Computed values

1. CaY2O4 (Pnma), O vacancy: r²SCAN, against HSE06's band edges depth of the V_O donor level below the conduction band edge 1.13 eV, deepest defect level measured from the nearest band edge 1.83 eV
2. 2H-CuScO2 (P63/mmc), O vacancy: r²SCAN, against HSE06's band edges depth of the V_O donor level below the conduction band edge 2.50 eV, deepest defect level measured from the nearest band edge 1.17 eV, acceptor level above the VBM 2.95 eV
3. Lu3Ga5O12 (No. 230), v(O): r²SCAN, against HSE06's band edges depth of the V_O donor level below the conduction band edge 2.28 eV, deepest defect level measured from the nearest band edge 2.46 eV
4. La5Nd3O12 (No. 199), v(O): r²SCAN, against HSE06's band edges (remark: 4f levels left out) depth of the V_O donor level below the conduction band edge 0.88 eV, deepest defect level measured from the nearest band edge 2.10 eV, acceptor level above the VBM 4.56 eV
5. ThHfO4 (No. 88), v(O): r²SCAN, against HSE06's band edges depth of the V_O donor level below the conduction band edge 2.13 eV, acceptor level above the VBM 5.27 eV, deepest defect level measured from the nearest band edge 2.59 eV
6. LaTaO4 (No. 4), v(O): r²SCAN, against HSE06's band edges depth of the V_O donor level below the conduction band edge 0.41 eV, deepest defect level measured from the nearest band edge 0.81 eV
7. HfZrO4 (No. 65), v(O): r²SCAN, against HSE06's band edges depth of the V_O donor level below the conduction band edge 1.20 eV, deepest defect level measured from the nearest band edge 1.84 eV
8. Ba2Sr2HfZr3O12 (Pm), O vacancy: r²SCAN, against HSE06's band edges depth of the V_O donor level below the conduction band edge 0.64 eV
9. La2Sn2O7 pyrochlore, v(O): r²SCAN, against HSE06's band edges depth of the V_O donor level below the conduction band edge 1.60 eV, deepest defect level measured from the nearest band edge 1.60 eV
10. Li2ZrO3 (No. 70), v(O): r²SCAN, against HSE06's band edges depth of the V_O donor level below the conduction band edge 0.93 eV, acceptor level above the VBM 5.41 eV, deepest defect level measured from the nearest band edge 1.70 eV
11. Ti2SnO6 (No. 70), v(O): r²SCAN, against HSE06's band edges depth of the V_O donor level below the conduction band edge 1.35 eV, deepest defect level measured from the nearest band edge 1.35 eV
12. Al2GeO5 (No. 58), v(O): r²SCAN, against HSE06's band edges depth of the V_O donor level below the conduction band edge 3.11 eV, deepest defect level measured from the nearest band edge 2.59 eV